Simulation summary

Crystal, Symmetry, System, Functional, Remark, "Defect–dislocation interaction energy at defect charge q = 0, with attraction counted as positive [eV]", "Defect–dislocation interaction energy at defect charge q = +1, with attraction counted as positive [eV]"
silicon carbide (SiC), No. 186, "substitutional Si on the C site at a pure-edge threading dislocation (b = a), 4H polytype, Burgers vector 1/3⟨11-20⟩, line along [0001], glide plane (1-100), lowest core structure found, one defect per 10.1 Å of line", r²SCAN, "this method missed its lab check in Si; the clean core has a lower form, which was corrected for; may not be converged with the cell's size; a better reconstructed core would probably bind less", 5.67, 6.47